Simulation summary

| Compound | Space group | System | Method | Remark | Result |
|---|---|---|---|---|---|
| attack of HCl on Sn(CH3)2(OH)-OSn(OH)2CH3 (a cluster representing a tin-oxo resist) that breaks the Sn–O bond in water | - | 3 further explicit waters, etchant at 1 mol/L, its parts already together, a path on which the metal first binds the new group | PBE0-D3(BJ)/SMD//B3LYP-D4 | this method missed its lab check; includes the metal's uptake of water; the metal may hold too few waters; forms with a further bridge, which can be much lower, were left out | free energy of the pre-reaction complex with respect to the isolated reactants at 25 °C -42.0 kJ mol⁻¹; Gibbs energy with respect to the infinitely separated reactants of the intermediate with the bond intact and a new group other than water coordinated to the metal at 25 °C -44.8 kJ mol⁻¹; product-complex free energy at 25 °C, referenced to the free reactants -43.7 kJ mol⁻¹ |
| (0001)-oriented β-Si3N4 with 6.0 NH2 and 6.0 NH surface species per nm² | - | band of the bend of NH bonded to two Si (2 modes per cell) at the reacting site before the step Ru(chd)(CO)3 → Ru(chd)(CO)2* + CO (chd = 1,3-cyclohexadiene), 1.5 nm² cell | r2SCAN+rVV10 | not checked against measurements | infrared intensity per cell for polarization perpendicular to the surface 25 km/mol |
| O vacancy filled by one H in amorphous In-Ga-Zn oxide, In:Ga:Zn atomic ratio 4:1:1 | - | mean over sites | HSE | a learned potential made the glass; not checked against measurements | H incorporation energy per atom in the vacancy, referenced to H2 gas, charge +2 when empty and +1 when filled, Fermi level at the CBM (negative is favorable) 0.14 eV |
| fluorinated monoclinic HfO2(-111) with a surface F density of 18.3 × 10¹⁴ cm⁻² | - | surface Hf atom (bonded to 5 F and 2 O, and to O of the adsorbate; 1.0 Å below the adsorbate-free surface's top heavy atom) beside intact adsorbed SiMe3(OMe), coverage 0.76 per nm² | r2SCAN on r2SCAN+rVV10 geometries | the surface is metastable, as it has a lower form; a bond of the surface opens; less sure, as electrons probably drifted into a level that the hole pulls down | Bader charge of Hf with the core hole (hole charge included) 2.96 e |
| a-In-Zn-O (cation ratio In:Zn = 1:2) | - | O atom (bonded to 4 Zn; 2.93 Å from the defect) at an O vacancy holding one H (charge +1; as H on metal; the missing O was bonded to 2 In and 2 Zn; nearest metals Zn at 1.9 Å, In at 2.3 Å, Zn at 2.6 Å, In at 2.7 Å and Zn at 3.1 Å) | r²SCAN | not checked against measurements; a learned potential made the glass; without the cell's charged background, about 0.2 eV higher per unit of positive charge; with the core hole its sign may differ | initial-state contribution to the O 1s binding energy shift from the average over O atoms in the defect-free film 0.34 eV; initial-state O 1s core-level shift (CLS) from the same atom's binding energy in the pristine structure 0.09 eV |
| TiAlN2 | No. 141 | diffusion of nitrogen-site gallium via nitrogen vacancies, an ordered alloy | PBEsol on r2SCAN geometries | not checked against measurements | impurity–vacancy binding energy (positive if attractive) 0.78 eV |
| cleavage of CH3CH(CH3)OH* into CH3CH(CH3)O* and H* on the (0001) face of ruthenium predosed with 3.1 Me-amd per square nanometre | - | 1.59 nm² cell, Me-amd: N,N'-dimethylacetamidinate | RPBE//rev-vdW-DF2 | - | apparent activation energy relative to the gas-phase reactant 2.36 eV |
| bare Al(111) substrate | - | ordered monolayer of the amine C4H11N (R-NH2 → RNH2*, R = butyl) | BEEF-vdW on rev-vdW-DF2 geometries | this kind of calculation missed its lab check | surface density that minimises the energy per adsorbed molecule (3.63, 4.15 and 4.84 compared) 3.63 molecules/nm² |
| adsorbed Si3H8 on the Ni-terminated δ-phase Ni2Si(100) slab (lattice parameters b < a < c) with a preadsorbed CH2CHCH2 coverage of 2.9 nm⁻² | - | 1.05 nm² cell | rev-vdW-DF2 | the layer rearranges into a higher form than its reference, and a lower one may exist; an adsorbate has partly split; it may split as it lands | d_min(Si–Ni), adsorbate Si to surface Ni 2.25 Å; d_min(H–Ni), adsorbate H to surface Ni 1.56 Å; largest Si-H bond length inside the adsorbate 1.76 Å; length of the longest Si-Si bond within the adsorbed species 2.77 Å |
| monoclinic zirconium oxide | No. 14 | scandium at the zirconium position paired with chlorine at the oxygen position, charge 0, on the O site with 3 Zr at 2.05 to 2.16 Å | r²SCAN | such values missed their lab check | initial-state chemical shift of the O 1s binding energy with respect to the defect-free host, averaged over 2 atoms located 3.5 Å from the center of the defect -0.02 eV; initial-state O 1s core-level binding energy shift relative to the pristine crystal for an atom 3.8 Å from the defect center 0.03 eV; initial-state O 1s core-level binding energy shift relative to the pristine crystal for an atom 3.9 Å from the defect center 0.00 eV; initial-state chemical shift of the O 1s binding energy with respect to the defect-free host, averaged over 2 atoms located 5.0 Å from the center of the defect 0.20 eV; initial-state O 1s core-level binding energy shift relative to the pristine crystal for an atom 5.4 Å from the defect center 0.25 eV |
| aqueous cleavage of the Si-O bond of Si(CH=CH2)(CH3)2-OSiH3 (a cluster model of a silylated oxide or low-k film) by acid hydrolysis with H3O⁺ | - | 3 further explicit waters, etchant at 1 mol/L, direct path with no adduct | ωB97M-V/SMD//B3LYP-D4 | this method missed its lab check; probably too high, as the hydronium must stay beside the bond | free energy of the pre-reaction complex with respect to the isolated reactants at 25 °C 33.2 kJ mol⁻¹; ΔG(TS) relative to separated reactants (Si–O formation, Si–O scission, H transfer, 25 °C) 91.3 kJ mol⁻¹; product-complex free energy at 25 °C, referenced to the free reactants 45.7 kJ mol⁻¹ |
| OH-terminated amorphous SiO2 (4.1 OH nm⁻²) | - | band of the Si-O stretch of O bonded to Hf and Si (one mode per cell) at the reacting site before the step O-H* + (O)2Hf(NEtMe)2* → (O)3Hf(NEtMe)* + HNEtMe (earlier: Hf(NEtMe)4 binds at O-H and loses NEtMe as HNEtMe, then the grafted group loses NEtMe as HNEtMe to another O-H), 1.5 nm² cell | GGA-PBEsol | one small patch, and a learned potential made the glass | average bond length for the stretching mode 1.623 Å |
| fluorinated (10-10)-oriented wurtzite ZnO, fluorine areal density 11.9×10¹⁴ cm⁻² | - | ligand transfer F* + SiCl3(CH3) → Cl* + SiFCl2(CH3), which hands Cl to a top Zn atom (originally bonded to 4 F and 1 O), 1.34 nm² cell | RPBE//r2SCAN+rVV10 | r2SCAN+rVV10 missed its lab check on barriers; a more strongly bound state lies off this path; the surface is metastable, as it has a lower form | overall barrier including desorption (largest rise from any state to a later one) 1.23 eV |
| zinc-blende ZnS | - | aluminum at the zinc position | r²SCAN | - | net atomic charge of Al from Bader analysis, defect charge state +1 2.37 e |
| GaAlSb2 | No. 115 | titanium at the aluminum position, an ordered alloy | HSE | spin-orbit coupling matters here, and is left out; less sure for a partly filled d or f shell; this method missed its lab check | (−1/0) defect level above the top of the valence band 0.73 eV; (−1/0) defect level below the bottom of the conduction band 0.36 eV |
| fluorinated rutile SnO2 (110) facet with 9.3 × 10¹⁴ F atoms/cm² | - | reaction Sn* + 4 F* + 2 NMe3(g) → Sn vacancy + SnF4(NMe3)2(g) at a top Sn atom (originally bonded to 5 O and 1 F), 1.29 nm² cell | HSE06-D3(BJ)//r2SCAN+rVV10 | not checked against measurements; sensitive to the slab's thickness | overall reaction energy per atom removed 3.06 eV |
| bare α-Al2O3(1-102) | - | ordered monolayer of the amine C12H27N (R-NH2 → RNH2*, R = dodecyl), 4.11 molecules per nm², 1 per cell | r2SCAN+rVV10 on rev-vdW-DF2 geometries | not checked against measurements | energy of reaction per attached molecule starting from the unfunctionalised substrate and the gas (negative if downhill) -2.86 eV |
| OH-terminated amorphous InGaZnO4 (6.9 OH nm⁻²) | - | band of the torsion of OH bonded to Mo (mixed with the bend of OH bonded to Mo; one mode per cell) at the reacting site after the step O-MoO2Cl* + H2O → O-MoO2(OH)* + HCl (earlier: MoO2Cl2 binds at O-H and loses Cl as HCl), 1.2 nm² cell | r2SCAN+rVV10 | not checked against measurements; one small patch, and a learned potential made the glass; the product may have lower forms | infrared intensity per cell for polarization perpendicular to the surface 30 km/mol |
| zinc-blende GaAs | F-43m | F on As's site, net spin 0 μB at charge +2 and 1 μB at charge +1 | HSE | one charge is never the lowest (negative U); such values missed their lab check | emission bandwidth at 0 K for electron capture by a center of charge +2 0.10 eV |
| reaction Al(CH3)3* → Al(CH3)2* + CH3* on Rh(111) precovered with 1.3 hfac per nm² | - | 1.57 nm² cell, hfac: hexafluoroacetylacetonate | optB88-vdW//rev-vdW-DF2 | the same calculation in rev-vdW-DF2 missed its lab check on clean surfaces' barriers | apparent activation energy relative to the gas-phase reactant -2.30 eV |
| gas-phase dissociation NbCl4(NEtMe) → NbCl4 + NEtMe | - | - | B2GP-PLYP-D3(BJ)//ωB97X-D3(BJ) | not checked against measurements | bond dissociation energy (BDE) at 0 K 2.77 eV |
| N2H4(ads) → NH2NH(ads) + H(ads) on Mo(321) at an I precoverage of 6.3 nm⁻² | - | 1.11 nm² cell | r2SCAN+rVV10//rev-vdW-DF2 | the same calculation in rev-vdW-DF2 missed its lab check on clean surfaces' barriers; the barrier may be too high, as the path starts above the reactants' lowest state | forward barrier Ea,fwd, referenced to the adsorbed reactant 0.54 eV; reverse reaction barrier with respect to separately adsorbed products 1.45 eV; ΔEa,app (covered − clean), with gas-phase reference states 0.41 eV |
| pseudomorphic Al0.25Ga0.75N on GaN(0001) | - | N atom (bonded to 1 H at 1.00 Å and 3 Ga at 1.96 Å; bonded to the added H; 1.4 Å into the GaN from the interface at the Ga face (0001) of GaN) at interstitial H (charge +1; 2.4 Å into the GaN from the interface at the Ga face (0001) of GaN) in a stack | PBEsol ΔSCF on HSE06 geometries | atoms' shifts narrowly missed their lab check; one small model of the interface; the alloy is an ordered stand-in | N 1s binding energy minus its average over interior sites of the GaN without the defect 1.14 eV; initial-state component of the N 1s binding-energy shift, referenced to the average peak position inside the pristine GaN 0.75 eV; final-state contribution to the N 1s binding-energy shift relative to the mean line inside defect-free GaN 0.39 eV |
| first intermediate on the reaction profile for Si-O bond breaking in water with H3PO4 as the etchant (SiO2 represented by the Si(OH)F2-OSiH3 cluster) | - | 1 further explicit water, etchant at 1 mol/L, associative path; at this point: adduct | ωB97M-V/SMD//B3LYP-D4 | - | Wiberg bond order (WBO) of the silicon–oxygen bond to the leaving group 0.66; charge of the central Si in Knizia's intrinsic atomic orbital scheme 1.98 e; net atomic charge of the leaving O from IAO population analysis -1.01 e |
| a-In–Ga–Zn–O with cation ratio In:Ga:Zn = 1:1:4 | - | O atom (bonded to 1 In, 1 Ga and 1 Zn; 3.29 Å from the defect) at an O vacancy (charge 0; the missing O was bonded to 3 Zn; nearest metals Zn at 1.6 Å, Zn at 1.7 Å, Zn at 2.1 Å, Zn at 3.0 Å and Zn at 3.0 Å) | r²SCAN | not checked against measurements; a learned potential made the glass; with the core hole its sign may differ | initial-state contribution to the O 1s binding energy shift from the average over O atoms in the defect-free film 0.12 eV; initial-state O 1s core-level shift (CLS) from the same atom's binding energy in the pristine structure -0.10 eV |
| initially clean Si(111)-(2×2) adatom–rest-atom surface after adsorption of 10.4 Br atoms per nm² | - | reaction Br(g) → Br(surface), 1.53 nm² cell | HSE06//r2SCAN+rVV10 | r2SCAN+rVV10 missed its lab check on metals; a rebuilt layer, which a real surface needn't reach | avg. reaction energy, zero to current coverage -2.97 eV |
| a-In–Ga–Zn–O with cation ratio In:Ga:Zn = 2:3:1 | - | O atom (neighbours Ga at 1.86 Å (which has 4 O), Ga at 1.91 Å (3 O), In at 2.13 Å (5 O); 2.89 Å from the defect) at an O vacancy holding one H (charge 0; as H on metal; the missing O was bonded to 1 In, 2 Ga and 1 Zn; nearest metals Ga at 1.8 Å, Ga at 2.2 Å, In at 2.4 Å, Zn at 2.9 Å and Ga at 3.6 Å) | r²SCAN | a learned potential made the glass; it may ionize in a larger cell; this form is never the stable one in HSE06 | spin-up minus spin-down s-electron count in the atomic PAW sphere 0.007 electrons; p-orbital spin population in the atom's PAW sphere 0.052 electrons |
| amorphous Ga-Zn oxide (Ga:Zn = 5:1) | - | O atom (bonded to 2 Ga and 1 Zn at 1.83 to 2.05 Å) (the higher in coupling of 2 such), defect-free, quenched sample 4 | LAK on r2SCAN geometries | such values missed their lab check; a learned potential made the glass | ¹⁷O C_Q 4.88 MHz |
| niobium disilicide | No. 180 | silicon diffusion via vacancies, self-diffusion, rich limits set by the pure elements or spontaneous vacancies, ignoring other compounds | RPBE on r2SCAN geometries | the same calculation in r2SCAN missed its lab check; diffusion in real samples may be far faster | Q with thermal equilibrium vacancies (Nb-rich limit) 2.14 eV; Q with thermal equilibrium vacancies (Si-rich limit) 2.93 eV |
| gaseous Co(NH2)(iPr-amd) | - | name: amido(N,N'-diisopropylacetamidinato)cobalt | ωB97M-V//ωB97X-D3(BJ) | not a one-electron transition, so may not be a spectrum's first strong band | Co(3d) character of the hole left by vertical ionisation 90 %; N(2p) character of the hole left by vertical ionisation 7 %; hole-orbital RMS radius (vertical ionisation) 1.0 Å |
| a-Ga-Zn-O (cation ratio Ga:Zn = 1:2) | - | O atom (bonded to 2 Ga and 1 Zn at 1.84 to 1.98 Å), defect-free, quenched sample 7 | LAK on r2SCAN geometries | such values missed their lab check; a learned potential made the glass | ¹⁷O C_Q 4.25 MHz |
| threefold-coordinated Si atom with one dangling bond and three Si neighbours, near the interface between HfO2 and Si(001) | - | 0.7 Å into the Si from interface 2, the lower (001) face of Si against HfO2, total charge 0, reaction: Si• + H2 → Si-H + H | HISS | one path at one site in one model; the bonds that change differ from those named; the same calculation in HSE06 missed its lab check | energy of the separated products relative to the separated reactants 1.02 eV |